Calculated properties

Crystal & Space group & System & Theory & Remark & Result \\
\hline
a 3-atom Mo cluster on bare hexagonal La2O3(0001) & - & unreacted with the surface & rev-vdW-DF2 & the same calculation in r2SCAN+rVV10 missed its lab check & energy of the heaped or upright form less the flat-lying form 1.55 eV \\
interstitial W in p-OSG (SiCOH), CH3/Si = 2/3 & - & charge state +2, E$_F$ at midgap, averaged over the lowest-energy site of each cell & r2SCAN+rVV10 on r2SCAN geometries & not checked against measurements; the glass is a bond-switching model & solution energy (against bulk W) 7.55 eV; solution energy (against a free W atom) -0.81 eV \\
HfZrO$_4$ & Pc & substitutional tungsten impurity at the hafnium site next to interstitial oxygen, polar o-phase, alternating Hf/Zr (001) layers, q = 0, 3-coordinate O site, defect point group C1 & PBEsol at r2SCAN's lattice & - & bond length O-W (at the defect) 1.829 Å \\
reaction ZrCpCl2* → ZrCpCl* + Cl* on Al-terminated D023-ZrAl3(110) & - & - & harmonic transition-state theory on rev-vdW-DF2 & this method missed its lab check on barriers & log10 of the forward rate constant in s⁻¹ (200 °C) 8.8; log10 of the forward rate constant in s⁻¹ (300 °C) 9.5; log10 of the forward rate constant in s⁻¹ (400 °C) 10.0; log10 of the backward rate constant in s⁻¹ (300 °C, per site at unit coverages) 7.5 \\
ferroelectric orthorhombic HfO$_2$ & - & iron in an interstitial position & HSE06 & a lower state may be missing; this method missed its lab check & lowest stable charge -2 e \\
amorphous SiO2 with 4.1 F per nm² & - & etch step (*O)SiF3 + CF3(g) → *O• + SiF3(CF3)(g) (CF3• breaking the last Si-O back bond, from the Si side; once the site has reacted with 1 HF), at a site where one Si atom starts bonded to F at 1.56, F at 1.56, F at 1.57, O at 1.60 Å, 1.45 nm² cell & transition-state theory on rev-vdW-DF2//r2SCAN+rVV10 & r2SCAN+rVV10 missed its lab check on barriers; one patch of a glass that a learned potential made; one site of one small amorphous model; semilocal DFT tends to lower or remove radicals' barriers; the products lie above the transition state; the surface is metastable, as it has a lower form & log10 of the rate of crossing the barrier in s⁻¹ (from the gas at 1 Torr, per free site, 25 °C) -38.1; log10 of the rate of crossing the barrier in s⁻¹ (from the gas at 1 Torr, per free site, 250 °C) -21.2; log10 of the rate of crossing the barrier in s⁻¹ (from the gas at 1 Torr, per free site, 600 °C) -11.9; log10 of the rate constant of crossing the barrier in s⁻¹ (from the adsorbed state, 25 °C) -31.4; log10 of the rate constant of crossing the barrier in s⁻¹ (from the adsorbed state, 250 °C) -13.0; log10 of the rate constant of crossing the barrier in s⁻¹ (from the adsorbed state, 600 °C) -3.2 \\
tetragonal NbAl$_3$ & I4/mmm & substitutional manganese impurity at the aluminum site, lowest-energy inequivalent site & r2SCAN & not checked against measurements & solution energy (against bulk Mn and bulk Al) 0.73 eV \\
formation of CH$_3$C(CH$_2$)(CH$_3$)NH$_2$* and H* from (CH$_3$)$_3$CNH$_2$* on the Rh(111) slab with EtCp preadsorbed at a surface density of 1.9 nm⁻² & - & slab cell with a surface area of 1.57 nm² & r2SCAN+rVV10//rev-vdW-DF2 & the same calculation in rev-vdW-DF2 missed its lab check on clean surfaces' barriers; the slab's lower magnetic state isn't used; the clean surface's cell may differ in width & energy of the transition state less that on the clean surface, both relative to the gas 0.52 eV \\
Cu2O & Pn-3m & Na on Cu's site next to interstitial H, in its lowest form at each charge & HSE06 & not checked against measurements & relaxation volume (charge 0) 9.8 Å³ \\
a-In-Ga-O (cation ratio In:Ga = 3:1) & - & In atom (bonded to 6 O; 3.59 Å from the defect) at interstitial H (charge -1; as H on metal; nearest metals Ga at 1.7 Å, In at 2.0 Å, Ga at 2.6 Å, In at 3.6 Å and Ga at 3.7 Å) & r2SCAN & such values missed their lab check, which had only other elements; a learned potential made the glass; usually not the lowest form at this charge & quadrupole coupling C_Q of ¹¹⁵In -207 MHz; field-gradient asymmetry η 0.75 \\
hydroxylated α-Al$_2$O$_3$(0001) (15.3 bridging OH/nm²) & - & band of the symmetric Mo-F stretch of F bonded to Mo (one mode per cell) at the reacting site after the step O-MoF5* + H2O → O-MoF4(OH)* + HF (earlier: MoF6 binds at O-H and loses F as HF), 1.4 nm² per periodic cell & PBEsol & not checked against measurements; the product may have lower forms; less sure, as it couples to atoms that were held; rough, from few k-points & infrared intensity (per cell, summed over both in-plane directions) 130 km/mol \\
bond cleavage in adsorbed SiBr$_3$I yielding SiBr$_3$* + I* on the Mo/Si termination of tetragonal MoSi$_2$(110) & - & - & rev-vdW-DF2 & not checked against measurements & reaction energy (each species adsorbed separately) -0.59 eV \\
clean NiSi(010) slab (Miller indices referred to the Pnma cell with b shortest) & - & O atom (bonded to H and C, and to Si of the surface) of intact adsorbed tBuOH, adsorbed at an areal density of 0.89/nm² & RPBE ΔSCF on r2SCAN+rVV10 geometries & its lab check passed, but had no case like this; the thin slab distorts; the surface is metastable, as it has a lower form & core-level O 1s binding energy (from the Fermi level, calibrated to one measured line) 533.62 eV \\
platinum thermal ALD on Pt(111), precursor Pt(CH$_2$CHCH$_2$)$_2$, second reactant O$_3$, third reactant H$_2$ & - & doses: 10 Pa for 2 s then 100 Pa for 10 s then 100 Pa for 10 s, with 5 s purges & a mean-field microkinetic model on RPBE//rev-vdW-DF2 (worse than guessing on published processes) & this model missed its lab check; the precursor already loosens a ligand as it lands; the model has no sink for the precursor's carbon, so any that stays limits growth; self-limited growth, with solid C favoured; the outcome rests on a by-product's vapour pressure, which is very unsure & net Pt growth per cycle (100 °C) 1.3 atoms/nm² \\
4H-SiC & - & substitutional boron impurity at the silicon site next to a substitutional sulfur impurity at the carbon site, 4H polytype, charge 0, spin 1/2, on the hexagonal site of C and the hexagonal site of Si, about Cs symmetry, nucleus: B with 3 C at 1.69 Å and 1 S at 2.09 Å, part of the defect, 3.61 Å from the atom with the most spin & r2SCAN on HSE06 geometries & the cell is far too small for this state; sensitive to the k-mesh; in a test radical the isotropic part was over 25% off the all-electron value & isotropic ¹¹B hyperfine coupling a 0.18 MHz; axial ¹¹B hyperfine coupling b (A∥ = a + 2b) 0.13 MHz \\
reaction Ru(cod)(CO)3* → Ru(CO)3* + cod* on Ru(0001) precovered with 7.5 CO per nm² & - & 1.59 nm² cell, cod: 1,5-cyclooctadiene & RPBE//rev-vdW-DF2 & a ligand is bound by another atom than usual; only an estimate, as no saddle converged; the reactant is unbound in this method, so this means little & activation barrier from the adsorbed reactant 2.92 eV \\
a-Ga-Zn-O (cation ratio Ga:Zn = 1:5) & - & O atom (bonded to 4 Zn at 1.94 to 1.97 Å), undefected host, quenched structure no. 3 & r2SCAN with semicore states & such values missed their lab check; a learned potential made the glass & quadrupole coupling C_Q of ¹⁷O 1.71 MHz \\
isolated Zn adatom at a close-packed step edge of V(110) & - & - & transition-state theory on RPBE with PBEsol's prefactor & the same calculation in r2SCAN+rVV10 missed its lab check on barriers; the program warned about an electronic state; only a scale, as the barrier is under 3 kT & rate per path of hopping along the step's foot (400 °C) 1.7e+11 s⁻¹ \\
thermal ALD of CuAl2 on Al/Cu-terminated θ-CuAl2(101) from [Cu(Me-amd)]2, then Al(N(CH3)2)3, then H2 & - & doses: 10 Pa for 2 s then 100 Pa for 10 s then 100 Pa for 10 s, with 5 s purges, Me-amd: N,N'-dimethylacetamidinate & a mean-field microkinetic model on r2SCAN+rVV10//rev-vdW-DF2 (worse than guessing on published processes) & this model missed its lab check; growth from the precursor alone may be false; the precursor already loosens a ligand as it lands; the model has no sink for the precursor's carbon, so any that stays limits growth; saturation is unsure, as dense layers rebuild the surface; no growth of CuAl2, with solid C favoured; that may be false, as this functional puts deposition too far uphill; a gap in growth may be false, as a full layer can jam in the model & net Al growth per cycle (200 °C) 0.00 atoms/nm²; net Cu growth per cycle (200 °C) 0.024 atoms/nm² \\
monoclinic As$_2$Se$_3$ & C2/m & substitutional niobium impurity at the arsenic site, Wyckoff letter i, multiplicity 4, bonded to 6 Se, mean bond length 2.68 Å & HSE06 & a charge may not be stable; this method missed its lab check & lowest stable charge -2 e \\
Si & - & chlorine in an interstitial position, charge 0, spin 1/2, about C2 symmetry, nucleus: Si with 4 Si at 2.33 to 2.36 Å, 5.51 Å from the atom with the most spin, mean of 4 alike & r2SCAN on HSE06 geometries & the cell is far too small for this state; sensitive to the k-mesh; the isotropic part lacks core polarization & isotropic ²⁹Si hyperfine coupling a -14.0 MHz; axial ²⁹Si hyperfine coupling b (A∥ = a + 2b) -0.51 MHz \\
tetragonal Ru$_2$Al$_3$ & I4/mmm & unsupported nanowire of diameter 1.09 nm with its axis along [110], made, 30 atoms/cell, cell formula Al$_{18}$Ru$_{12}$ & PBEsol on rescaled r2SCAN geometries & not checked against measurements & excess energy over the bulk crystal (0 K) 0.814 eV/atom; excess energy per nominal surface area (0 K) 2.64 J/m² \\
zircon-type HfSiO$_4$ & - & substitutional fluorine impurity at the oxygen site next to antisite silicon on the hafnium sublattice, charge +2, spin 1/2, about C1 symmetry, nucleus: Si with 4 O at 1.57 to 1.67 Å, 1.67 Å from the atom with the most spin & HSE06 & the isotropic part lacks core polarization & isotropic ²⁹Si hyperfine coupling a 28.4 MHz; axial ²⁹Si hyperfine coupling b (A∥ = a + 2b) -0.74 MHz \\
a shorted capacitor of wurtzite Al0.67Sc0.33N (0001) between Mo(110) electrodes & - & 8 cation planes thick, ordered alloy with zigzag chains of the rarer cation, bcc Mo strained to fit the film, abrupt single-domain model, with Ta in place of the metal of the electrode's first plane at its top interface, polarized toward the top interface, at the interface that the polarization points toward & r2SCAN+rVV10 & not checked against measurements & distance from the film's outermost cations to the electrode's first plane 2.74 Å; buckling of the electrode's first plane 0.43 Å; Bader charge of the nearer half of the electrode -2.35 e/nm²; mean Bader charge of the film's outermost N -2.23 e; greatest height of the film's N beyond its outermost cations -0.37 Å \\
ZrF$_4$ in amorphous form & - & reaction Zr* + 4 F* + C2H6(g) → Zr vacancy + ZrF3(C2H5)(g) + HF(g) at a top Zr atom (originally bonded to 6 F), 1.39 nm² slab cell & rev-vdW-DF2//r2SCAN+rVV10 & r2SCAN+rVV10 missed its lab check on which materials etch; one site of one small amorphous model & overall reaction energy per atom removed 4.77 eV \\
cubic GaP & F$\bar{4}$3m & struck P lattice atom, [0.75 0.4 1] knock-on in a 144-atom cell at 0 K, 4-fold coordinated by Ga, launched 54° from the vector to a bonded neighbour, initial line of flight passing 1.3 Å from the P atom 3.6 Å ahead & r2SCAN molecular dynamics & - & farthest excursion of the struck atom (after a recoil of 6.91 eV) 2.00 Å; farthest excursion of the struck atom (after a recoil of 8.29 eV) 2.23 Å; farthest excursion of the struck atom (after a recoil of 9.95 eV) 2.55 Å; farthest excursion of the struck atom (after a recoil of 11.9 eV) 3.60 Å; farthest excursion of the struck atom (after a recoil of 13.1 eV) 4.07 Å; farthest excursion of the struck atom (after a recoil of 14.3 eV) 4.54 Å \\
amorphous In-Zn oxide (In:Zn = 1:2) & - & nearest metal to an H on metal at interstitial H (charge -1) & r2SCAN & such values missed their lab check, which had only other elements; a learned potential made the glass; most sites probably have a lower form & size of the quadrupole coupling C_Q of ¹¹⁵In (mean over 4 sites where that is In) 217 MHz; size of the quadrupole coupling C_Q of ¹¹⁵In (lowest of 4 sites where that is In) 179 MHz; size of the quadrupole coupling C_Q of ¹¹⁵In (highest of 4 sites where that is In) 248 MHz; scatter (1σ) of the size of the quadrupole coupling C_Q of ¹¹⁵In (over 4 sites where that is In) 31 MHz \\
bixbyite Y$_2$O$_3$ & - & substitutional zirconium impurity at the yttrium site, Y sublattice position coordinated by 6 O atoms, mean separation 2.28 Å, total spin magnetization 0 μB (charge state +1), 1 μB (charge state 0), metastable state of the +1 defect & r2SCAN & the host also self-traps holes; such barriers missed their lab check, and real ones can be far lower & classical capture barrier from the configuration-coordinate curves (hole capture at charge 0) 2.08 eV \\
oxygen vacancy near the a-La$_2$O$_3$/a-HfO$_2$ interface & - & 0.5 Å from interface 1 in a-La$_2$O$_3$, coordinated by 1 Hf and 3 La & r2SCAN & one site in one model; shallow levels aren't counted; a lower structure may be missing & stable charge with the Fermi level at the VBM of amorphous La2O3 2 e; stable charge with the Fermi level at the CBM of amorphous La2O3 -1 e \\
monoclinic ZrO$_2$ & P2$_1$/c & substitutional niobium impurity at the zirconium site next to fluorine in an interstitial position, charge -1, spin 1/2, about C1 symmetry, nucleus: Zr with 7 O at 2.05 to 2.30 Å, 3.38 Å from the atom with the most spin & r2SCAN on HSE06 geometries & hardly checked against measurements for such a metal; the isotropic part lacks core polarization; in a test radical the isotropic part was over 25% off the all-electron value & axial ⁹¹Zr hyperfine coupling b (A∥ = a + 2b) 0.40 MHz \\
SiH$_2$Cl adsorbed on Co/Si-terminated CoSi(100) precovered with 0.6 iPr-dad per nm² & - & 1.56 nm² cell, iPr-dad: 1,4-diisopropyl-1,4-diazabutadiene & rev-vdW-DF2 & this method missed its lab check on clean surfaces; the clean surface's cell may differ in width & change in adsorption energy from the clean surface (positive if weaker) -0.14 eV \\
amorphous indium gallium zinc oxide with an atomic ratio of In:Ga:Zn = 10:1:1 & - & O atom (neighbours In at 2.16 Å (which has 5 O), In at 2.18 Å (5 O), Zn at 2.22 Å (5 O), In at 2.29 Å (6 O); 2.15 Å from the defect) at an O vacancy (charge +2; the missing O was bonded to 2 In and 1 Zn; nearest metals Zn at 1.7 Å, In at 2.5 Å, In at 2.6 Å, In at 3.4 Å and In at 3.5 Å), 1 eV broadening, energies calibrated against the measured ZnO peak & LAK with a full core hole on r2SCAN geometries & such values missed their lab check; a learned potential made the glass & onset of the O K-edge absorption (where the cross-section reaches 0.25 Mb) 531.06 eV; centroid of the O K-edge absorption (over 528 to 548 eV) 537.89 eV; peak energy of the O K-edge absorption (1st of 3 peaks) 532.9 eV; peak energy of the O K-edge absorption (2nd of 3 peaks) 537.2 eV; peak energy of the O K-edge absorption (3rd of 3 peaks) 539.4 eV \\